Cl4 Gd2 S1 (No. 15), calculated at 300 K; r2SCAN; lattice thermal conductivity κL in the a direction 0.81 W/m-K; lattice thermal conductivity along the b axis 0.92 W/m-K; κL,c 1.5 W/m-K
Ba5 S6 Sr1 (No. 12), calculated at 600 K; r2SCAN+rVV10; lattice thermal conductivity 2.4 W/m-K; κ_lat without phonon-isotope scattering 2.4 W/m-K; κ_lat (grain size 100 nm) 1.6 W/m-K; phononic thermal diffusivity 1.8 mm²/s; volumetric heat capacity at constant volume 1.29 MJ/(m³ K); heat-capacity-weighted phonon–phonon linewidth in per cent of frequency 5.5
Nb1 O4 Rh1 (No. 109), calculated at 600 K; r2SCAN; lattice thermal conductivity 5.5 W/m-K; κ_lat without phonon-isotope scattering 5.5 W/m-K; κ_lat (grain size 100 nm) 4.2 W/m-K; phononic thermal diffusivity 1.6 mm²/s; volumetric heat capacity at constant volume 3.38 MJ/(m³ K); heat-capacity-weighted phonon–phonon linewidth in per cent of frequency 3.9
Ba3 Bi1 La1 S6 (No. 167), calculated at 600 K; r2SCAN+rVV10; lattice thermal conductivity 0.81 W/m-K; κ_lat without phonon-isotope scattering 0.81 W/m-K; κ_lat (grain size 100 nm) 0.72 W/m-K; phononic thermal diffusivity 0.57 mm²/s; volumetric heat capacity at constant volume 1.43 MJ/(m³ K); heat-capacity-weighted phonon–phonon linewidth in per cent of frequency 7.2
Ga1 O6 Sm3 (No. 36), calculated at 300 K; r2SCAN; lattice thermal conductivity κL in the a direction 4.9 W/m-K; lattice thermal conductivity along the b axis 4.2 W/m-K; κL,c 6.2 W/m-K
Ga2 S1 Se3 Zn1 (No. 1), calculated at 300 K; r2SCAN; lattice thermal conductivity κL in the a direction 8.6 W/m-K; lattice thermal conductivity along the b axis 8.7 W/m-K; κL,c 11 W/m-K
Sr5Ca3Te8 (R-3m), at 600 K; r2SCAN+rVV10; lattice thermal conductivity κL in the a direction 2.7 W/m-K; lattice thermal conductivity along the b axis 2.7 W/m-K; κL,c 3.1 W/m-K
CuGeO3 (C2/m), at 600 K; r2SCAN+rVV10; lattice thermal conductivity κL in the a direction 2.6 W/m-K; lattice thermal conductivity along the b axis 13 W/m-K; κL,c 2.1 W/m-K
Pt2 S6 Sn1 (No. 12), calculated at 300 K; r2SCAN+rVV10; lattice thermal conductivity κL in the a direction 3.5 W/m-K; lattice thermal conductivity along the b axis 58 W/m-K; κL,c 29 W/m-K
As1 F1 Mg1 Sr1 (No. 129), calculated at 300 K; r2SCAN; lattice thermal conductivity 5.4 W/m-K; κ_lat without phonon-isotope scattering 5.5 W/m-K; κ_lat (grain size 100 nm) 3.9 W/m-K; phononic thermal diffusivity 2.9 mm²/s; volumetric heat capacity at constant volume 1.84 MJ/(m³ K); heat-capacity-weighted phonon–phonon linewidth in per cent of frequency 1.7
C1 La2 O7 Si1 (No. 2), calculated at 600 K; r2SCAN; lattice thermal conductivity κL in the a direction 1.5 W/m-K; lattice thermal conductivity along the b axis 1.4 W/m-K; κL,c 1.3 W/m-K
B6 C1 Li1 (No. 38), calculated at 300 K; r2SCAN; lattice thermal conductivity κL in the a direction 59 W/m-K; lattice thermal conductivity along the b axis 42 W/m-K; κL,c 66 W/m-K
Y3ONTe2 (Pnma), at 600 K; r2SCAN; lattice thermal conductivity κL in the a direction 0.79 W/m-K; lattice thermal conductivity along the b axis 2.5 W/m-K; κL,c 1.1 W/m-K
K2ThF6 (P-62m), at 300 K; r2SCAN; lattice thermal conductivity 1.7 W/m-K; κ_lat without phonon-isotope scattering 1.7 W/m-K; κ_lat (grain size 100 nm) 1.5 W/m-K; phononic thermal diffusivity 0.73 mm²/s; volumetric heat capacity at constant volume 2.36 MJ/(m³ K); heat-capacity-weighted phonon–phonon linewidth in per cent of frequency 5.3
beryllium telluride (No. 216), calculated at 300 K; r2SCAN; lattice thermal conductivity 78 W/m-K; κ_lat without phonon-isotope scattering 150 W/m-K; κ_lat (grain size 100 nm) 27 W/m-K; phononic thermal diffusivity 51 mm²/s; volumetric heat capacity at constant volume 1.52 MJ/(m³ K); heat-capacity-weighted phonon–phonon linewidth in per cent of frequency 0.23
B1 Rb3 S3 (No. 14), calculated at 300 K; r2SCAN+rVV10; lattice thermal conductivity κL in the a direction 0.39 W/m-K; lattice thermal conductivity along the b axis 0.62 W/m-K; κL,c 0.50 W/m-K
Ca3Zn2P4 (C2/m), at 600 K; r2SCAN; lattice thermal conductivity 2.0 W/m-K; κ_lat without phonon-isotope scattering 2.0 W/m-K; κ_lat (grain size 100 nm) 1.6 W/m-K; phononic thermal diffusivity 0.98 mm²/s; volumetric heat capacity at constant volume 2.00 MJ/(m³ K); heat-capacity-weighted phonon–phonon linewidth in per cent of frequency 4.4
Fe1 N3 Sr3 (No. 63), calculated at 600 K; r2SCAN; lattice thermal conductivity 2.1 W/m-K; κ_lat without phonon-isotope scattering 2.1 W/m-K; κ_lat (grain size 100 nm) 1.6 W/m-K; phononic thermal diffusivity 0.94 mm²/s; volumetric heat capacity at constant volume 2.21 MJ/(m³ K); heat-capacity-weighted phonon–phonon linewidth in per cent of frequency 6.0
KAu(IO3)4 (C2), at 300 K; r2SCAN; lattice thermal conductivity κL in the a direction 0.95 W/m-K; lattice thermal conductivity along the b axis 0.52 W/m-K; κL,c 0.96 W/m-K
α-germanium telluride (No. 160), calculated at 300 K; r2SCAN+rVV10; lattice thermal conductivity 4.0 W/m-K; κ_lat without phonon-isotope scattering 4.1 W/m-K; κ_lat (grain size 100 nm) 3.3 W/m-K; phononic thermal diffusivity 2.7 mm²/s; volumetric heat capacity at constant volume 1.49 MJ/(m³ K); heat-capacity-weighted phonon–phonon linewidth in per cent of frequency 1.5; vs experiment: thermal conductivity 3.37 W/(m K) (rhombohedral, polycrystal, 7.8e+20 carriers per cm³, 298 K, lattice part)
Cu1 Sc1 Se4 Zr1 (No. 74), calculated at 300 K; r2SCAN; lattice thermal conductivity κL in the a direction 4.1 W/m-K; lattice thermal conductivity along the b axis 3.8 W/m-K; κL,c 3.6 W/m-K
Ho1 K1 O12 P4 (No. 15), calculated at 600 K; r2SCAN; lattice thermal conductivity κL in the a direction 1.1 W/m-K; lattice thermal conductivity along the b axis 0.99 W/m-K; κL,c 1.0 W/m-K
Ce3 S8 Tl4 Y1 (No. 166), calculated at 300 K; r2SCAN+rVV10; lattice thermal conductivity κL in the a direction 1.6 W/m-K; lattice thermal conductivity along the b axis 1.6 W/m-K; κL,c 1.1 W/m-K
Al1 O6 Ru1 Sr2 (No. 225), calculated at 600 K; r2SCAN; lattice thermal conductivity 4.3 W/m-K; κ_lat without phonon-isotope scattering 4.3 W/m-K; κ_lat (grain size 100 nm) 4.0 W/m-K; phononic thermal diffusivity 1.3 mm²/s; volumetric heat capacity at constant volume 3.38 MJ/(m³ K); heat-capacity-weighted phonon–phonon linewidth in per cent of frequency 4.7
Fe1 O10 P2 Ti2 (No. 14), calculated at 300 K; r2SCAN+U; lattice thermal conductivity 3.7 W/m-K; κ_lat without phonon-isotope scattering 3.7 W/m-K; κ_lat (grain size 100 nm) 3.0 W/m-K; phononic thermal diffusivity 1.6 mm²/s; volumetric heat capacity at constant volume 2.37 MJ/(m³ K); heat-capacity-weighted phonon–phonon linewidth in per cent of frequency 2.2
Rb2Th2S5 (Cmce), at 300 K; r2SCAN+rVV10; lattice thermal conductivity κL in the a direction 0.91 W/m-K; lattice thermal conductivity along the b axis 2.0 W/m-K; κL,c 2.1 W/m-K
Ca3Te2S (P-3m1), at 600 K; r2SCAN+rVV10; lattice thermal conductivity κL in the a direction 2.2 W/m-K; lattice thermal conductivity along the b axis 2.2 W/m-K; κL,c 2.2 W/m-K
high-pressure clinoenstatite (magnesium metasilicate) (No. 15), calculated at 300 K; r2SCAN; lattice thermal conductivity κL in the a direction 10 W/m-K; lattice thermal conductivity along the b axis 9.4 W/m-K; κL,c 16 W/m-K; vs experiment: MgSiO3 (enstatite, Pbca): thermal conductivity 4.34 W/(m K) (293 K)
In1 S3 Si1 (No. 12), calculated at 300 K; r2SCAN+rVV10; lattice thermal conductivity κL in the a direction 1.4 W/m-K; lattice thermal conductivity along the b axis 6.1 W/m-K; κL,c 0.92 W/m-K
Li6 Mo1 N4 (No. 137), calculated at 600 K; r2SCAN; lattice thermal conductivity κL in the a direction 4.8 W/m-K; lattice thermal conductivity along the b axis 4.8 W/m-K; κL,c 4.8 W/m-K
CaCoP2O7 (P-1), at 300 K; r2SCAN+U; lattice thermal conductivity κL in the a direction 1.7 W/m-K; lattice thermal conductivity along the b axis 2.1 W/m-K; κL,c 2.2 W/m-K
Nb3 O6 Zr1 (No. 148), calculated at 300 K; r2SCAN; lattice thermal conductivity 12 W/m-K; κ_lat without phonon-isotope scattering 12 W/m-K; κ_lat (grain size 100 nm) 5.6 W/m-K; phononic thermal diffusivity 5.4 mm²/s; volumetric heat capacity at constant volume 2.27 MJ/(m³ K); heat-capacity-weighted phonon–phonon linewidth in per cent of frequency 0.94